Task: estimate the r2SCAN + T-matrix result for the H interstitial (H_i) in cubic InP (space group F-43m, no. 216) (defect charge of -1) (remark: not checked against measurements; the defect's scattering is probably a little low; a weak resonance can come from the cell's size; rough, as an atom is too loosely held to be harmonic).
Answer: resonance frequency for phonon scattering 0.36 THz

Q: What does harmonic transition-state theory on RPBE//rev-vdW-DF2 give for the elementary step SiHF3* + * → SiHF2* + F* on Rh(111) (remark: it probably has a faster way to split; DFT didn't follow the whole path; the reactant is unbound in this method, so this means little)?
A: The log10 k_fwd (s⁻¹) at 200 °C is -0.8, the log10 k_fwd (s⁻¹) at 300 °C is 1.5 and the log10 k_fwd (s⁻¹) at 400 °C is 3.0.

Q: What does r2SCAN+rVV10 give for (001)-oriented polar orthorhombic Hf0.5Zr0.5O2 (space group Pca2_1) between short-circuited titanium-terminated TiN(111) electrodes (8 cation planes thick, ordered alloy, rock-salt TiN strained to fit the film, abrupt single-domain model, polarization counted from cubic fluorite, polarized from bottom to top, with one O vacancy between cation planes 6 and 7 from the bottom, on a site that is fourfold in the bulk, one per 79 Å², neutral cell, planes counted from the interface that the polarization points away from) (remark: not checked against measurements; the film became distorted at an interface)?
A: The mean cation Bader charge q_Bader in cation plane 7 is 2.39 e and the mean cation Bader charge q_Bader in cation plane 8 is 1.96 e.

Q: What does r²SCAN give for an O atom (of a hydroxyl; neighbours Zn at 2.03 Å (which has 3 O), In at 2.26 Å (5 O), In at 2.27 Å (6 O); H at 0.987 Å; 0.99 Å from the defect) at an O vacancy holding two H (charge +2; as one H on metal and a hydroxyl; the missing O was bonded to 3 In and 1 Zn; nearest metals In at 1.8 Å, Zn at 2.0 Å, In at 2.4 Å, In at 2.6 Å and Ga at 3.5 Å) in amorphous InGaZnO4 (remark: such values missed their lab check; a learned potential made the glass; includes a lasting rearrangement of the glass)?
A: The ¹⁷O C_Q is -5.22 MHz and the asymmetry η_Q of the quadrupole coupling tensor is 0.12.

Task: estimate the r2SCAN+rVV10 result for MoO2Cl2 on the Si(100)-(2×1):H surface, one H on every dimer atom (molecularly adsorbed at 0.85 per nm²) (remark: not checked against measurements; at best metastable, as a reacted form is lower in r2SCAN+rVV10).
Answer: adsorption energy (negative if bound) -0.44 eV

Task: estimate the PBE0-D3(BJ)//ωB97X-D3(BJ) result for the gas-phase dissociative electron attachment e⁻ + IrCl3(NH2) → IrCl2(NH2) + Cl⁻ (remark: not checked against measurements).
Answer: reaction threshold energy from thermochemistry at 0 K -1.06 eV

Task: estimate the LAK result for Ti replacing Hf in the TiN(001)/m-HfO2(010)/TiN(001) MIM stack (interface 1, m-HfO2 side, 3.3 Å from the electrode's surface plane, site bonded to 7 O, 9.4×10¹³ /cm²) (remark: one site in one model; includes another atom's leaving its site; includes a wider rearrangement of the stack; not checked against measurements).
Answer: formation energy at the electrode's Fermi level (against hcp Ti and hcp Hf) 0.87 eV

Task: estimate the r²SCAN result for Cr on Si's site in 4H-SiC (space group P63mc) (on the quasi-cubic site of Si, net spin 2 μB at charge 0 and 3 μB at charge -1) (remark: such barriers missed their lab check, and real ones can be far lower).
Answer: activation barrier for capture of an electron at charge 0, Marcus model 0.00 eV

Task: estimate the B2GP-PLYP-D3(BJ)//ωB97X-D3(BJ) result for the gas-phase dissociative electron attachment e⁻ + Ge(OH)(acac) → Ge(acac)⁻ + OH (acac: acetylacetonato) (remark: not checked against measurements; a ground state's spin is unsure).
Answer: reaction threshold energy from thermochemistry at 0 K 3.86 eV

Task: estimate the LDA on r2SCAN+rVV10 geometries result for a free-standing (0001) film of 6 cation layers cut from wurtzite (P63mc) GaN (2×2 cell, with 3 × (NH2⁻ added on the positive face and H⁺ added on the negative face) per 35 Å² cell) (remark: not checked against measurements; sensitive to the arrangement of H).
Answer: vacuum level difference between the polar faces (positive minus negative) 1.37 eV

Task: estimate the LDA on r2SCAN+rVV10 geometries result for a shorted capacitor of wurtzite Al0.67Sc0.33N (0001) between Pt(111) electrodes (8 cation planes thick, ordered alloy with zigzag chains of the rarer cation, fcc Pt strained to fit the film, single domain, with 1 N added for each outermost cation at its top interface, polarized toward the top interface) (remark: not checked against measurements).
Answer: change in the top electron barrier on going from the stoichiometric to the off-stoichiometric interface -0.42 eV

Task: estimate the scalar-relativistic r2SCAN result for the Rh + Xe system (two neutral atoms in free space) (lowest-energy electronic solution found, head-on encounter, energy as E_CM) (remark: not checked against measurements).
Answer: r_min(E = 1 eV) 2.147 Å, r_min(E = 3 eV) 1.985 Å, r_min(E = 10 eV) 1.756 Å, r_min(E = 30 eV) 1.507 Å, r_min(E = 100 eV) 1.230 Å and r_min(E = 300 eV) 0.981 Å

Task: estimate the BEEF-vdW on rescaled rev-vdW-DF2 geometries result for one zirconium atom incorporated on the ruthenium sublattice of RuAl at 4.3 Å below the aluminum-terminated (100) face (remark: the same calculation in rev-vdW-DF2 missed its lab check on pure metals).
Answer: substitutional formation energy E_form (Zr supplied by solid zirconium, Ru removed to solid ruthenium) 0.28 eV

Q: What does rev-vdW-DF2 with HSE06 band edges give for a substitutional W impurity at the Ga site (W_Ga) in zincblende GaSb (space group F-43m, no. 216) (atoms exchanged with reservoirs of the pure elements) (remark: an unsure finite-size correction; not checked against measurements)?
A: The formation energy (E_F = E_g/2) is 4.05 eV and the stable charge state q at midgap E_F is 1 e.

Task: estimate the r2SCAN-D4/SMD//B3LYP-D4 result for the aqueous cleavage of the Si-H bond of Si(OH)-H on an edge of a ten-atom cage cut from silicon and capped with H, as on a (100) face (a cluster model of silicon) by HF2⁻ (explicit solvation by 3 further H2O, 1 mol dm⁻³ etchant, by an associative mechanism) (remark: this method missed its lab check; the change with temperature is unreliable).
Answer: log10 of the reaction rate per bond in 1/s from the Eyring equation at 80 °C with 1 M etchant 2.7

Q: What does rev-vdW-DF2//r2SCAN+rVV10 give for WCl5 adsorbed on a full inhibitor layer of (dimethylamino)trimethylsilane (bound by SiMe3(NMe2) → SiC5H14N* + ½ H2; 2.0 per nm²), less one molecule per cell, on bare W(110) slab (1.48 nm² periodic slab model) (remark: not checked against measurements)?
A: The adsorption energy for molecular (undissociated) adsorption, negative if favourable is -6.24 eV.

Task: estimate the RPBE result for Mo self-diffusion along the coincidence interface of Mo(110) with TiN(001) (surface cell ratio 12:10, misorientation 26.2°, ε1 = -1.9% and ε2 = -4.1% in TiN) (remark: the same calculation in r2SCAN missed its lab check; an idealized interface).
Answer: Q along [-111] (formation + migration) 2.18 eV, Q along [1-12] (formation + migration) 2.18 eV and activation energy difference relative to bulk diffusion, along the easiest direction -1.77 eV

Q: What does rev-vdW-DF2//r2SCAN+rVV10 give for the reaction [C4H9S]* + Ru(C6H6)(chd) → [C4H9S]Ru(C6H6)* + chd (Ru(C6H6)(chd) = (benzene)(1,3-cyclohexadiene)ruthenium) at a full inhibitor layer of butanethiol (bound by BuSH → C4H9S* + ½ H2; 5.7 per nm²), less one molecule per cell, on bare Ru(0001) slab (1.57 nm² periodic slab model) (remark: not checked against measurements; from a constrained structure, not a true saddle)?
A: The E_TS relative to the separated reactants is 3.59 eV and the energy barrier with respect to the adsorbed state is 4.14 eV.

Task: estimate the harmonic transition-state theory on RPBE//rev-vdW-DF2 result for NH3* → NH2* + H* on acac-precovered Ir(111) (3.1 acac/nm²) (1.61 nm² cell, acac: acetylacetonate) (remark: the layer rearranges into a lower form than its reference; the layer has a lower arrangement that the search missed; the search may have missed a lower arrangement of the layer).
Answer: 300 °C reverse rate constant per site at unit coverages, log10(k/s⁻¹) 8.6

Q: What does rev-vdW-DF2 give for the reaction NiCp(NO)* → Ni(Cp)* + NO* on Ni-terminated δ-Ni2Si(100) (axes b < a < c) (remark: this method missed its lab check)?
A: The transition-state energy relative to the adsorbed reactant is 0.61 eV and the saddle-point energy with respect to the gaseous reactant is -2.33 eV.

Task: estimate the a collision-limit estimate on PBE0-D3(BJ) result for the gas-phase reaction GaMe2(vinyl) → GaMe2 + vinyl (remark: not checked against measurements).
Answer: upper bound on log10(k∞/s⁻¹) at 200 °C -19.0, upper bound on log10(k∞/s⁻¹) at 300 °C -12.4 and upper bound on log10(k∞/s⁻¹) at 400 °C -7.8

Task: estimate the ωB97X-D3(BJ) result for gaseous Si(OMe)3(OiPr)⁺ (doublet, cation of: isopropoxytrimethoxysilane).
Answer: minimum center–ligand bond length r(Si–O) 1.593 Å, longest centre–ligand distance r_max(Si–O) 1.764 Å, minimum O-Si-O angle 100 deg and ∠(O–Si–O)_max 118 deg

Q: What does HSE give for V_O + 2 H near the a-HfO2/a-InGa3Zn2O8 interface (at a depth of 1.4 Å in amorphous InGa3Zn2O8 from interface 1) (remark: one site in one model; includes a wider rearrangement of the stack; a lower structure may be missing; the passivant doesn't stay bonded at the defect; binding against interstitial H probably comes from the glass's unlike sites, not an attraction; not checked against measurements)?
A: The energy gained by binding 2 separate interstitial H atoms from 4.9 Å into a-InGa3Zn2O8 (positive if bound), E_F at the middle of the a-InGa3Zn2O8 band gap is 0.65 eV.

Task: estimate the DFT-LDA result for polar orthorhombic (Pca21) Hf0.5Zr0.5O2 with Sn on 18.8% of the cation sites (stress-free, one quasi-random Hf13Zr13Sn6O64 cell).
Answer: mean strain-clamped static permittivity, electronic plus ionic 22.8, static dielectric constant for E ∥ a (long axis), clamped cell 19.2, static dielectric constant along b at fixed strain 24.2 and static relative permittivity ε_r along the polar c-axis at constant strain 24.9

Q: What does PBE0-D3(BJ)//ωB97X-D3(BJ) give for the gas-phase dissociation GaH2(NHMe) → GaH2 + NHMe (remark: not checked against measurements)?
A: The D_0 is 3.54 eV.

Task: estimate the r2SCAN-D4/SMD//B3LYP-D4 result for the aqueous cleavage of the Si-Ge bond of Si(OSiH3)3-GeH3 (a cluster model of SiGe under its native oxide) by water (in neat water with 3 additional explicit waters, associative route) (remark: this method missed its lab check; the change with temperature is unreliable; ωB97M-V's barriers for Ge and SiGe are far above those from measured etch rates).
Answer: log10 of the Eyring rate constant per bond (s⁻¹) in pure water at 80 °C -1.7 and log10 of the Eyring rate constant per bond (s⁻¹) in pure water at 160 °C -0.5

Task: estimate the optB88-vdW//r2SCAN+rVV10 result for the reaction [C5H7O2]* + HfCp(NMe2)3 → NMe2* + [C5H7O2]Hf(C5H5)(NMe2)2* (HfCp(NMe2)3 = (cyclopentadienyl)tris(dimethylamido)hafnium) at a full inhibitor layer of acetylacetone (enol) (bound by Hacac → C5H7O2* + ½ H2; 2.7 per nm²) on bare Cu(111) slab (1.48 nm² periodic slab model) (remark: not checked against measurements; a product has no bond to the surface, and might desorb).
Answer: ΔE_rxn (separated reactants → adsorbed products) -1.75 eV

Task: estimate the one-shot HSE06 on r2SCAN+rVV10 orbitals and geometries result for a free-standing rutile (P42/mnm) SnO2(100) slab with 2 cation layers (adsorbate-free) (remark: not checked against measurements; a one-shot gap may be too wide; the k-mesh can miss a band edge).
Answer: electron affinity from the bulk CBM, averaged over both surfaces 6.20 eV

Task: estimate the rev-vdW-DF2 result for O-for-S substitution in a freestanding 1T-phase PtS2 monolayer (remark: such values missed their lab check).
Answer: (0/-1) defect level above the top of the valence band 2.08 eV, (0/-1) defect level below the bottom of the conduction band -0.32 eV and ε(0/-1) vs. vacuum -4.48 eV

As measured, Mo3Ir (Pm-3n) has a = 4.974 Å (A15).
Task: estimate the r²SCAN result for A15 Mo3Ir (remark: the lattice has imaginary phonons at 295 K in one or more functionals).
Answer: lattice parameter a 4.9676 Å

Task: estimate the HSE06-D3(BJ)//r2SCAN+rVV10 result for a neutral Be atom on Ga's site in N-adatom 2×2 surface of GaN(0001), covered with H (1.05 nm² simulation cell) (remark: r2SCAN+rVV10 missed its lab check; may include the trapping of the dopant's carrier; the polar slab has an unscreened field).
Answer: segregation energy from the fifth atomic layer to the top atomic layer (a covered site) (negative if favourable) -0.62 eV

Q: What does r2SCAN+rVV10 on rescaled rev-vdW-DF2 geometries give for Zn in place of one Co atom in the top plane of the ferromagnetic Co(0001) surface (remark: the same calculation in rev-vdW-DF2 missed its lab check on pure metals)?
A: The substitution energy of Zn for Co relative to solid Zn and ferromagnetic bulk Co is -0.43 eV and the impurity segregation energy, E(this site) − E(same site type 4.0 Å deep) is -0.69 eV.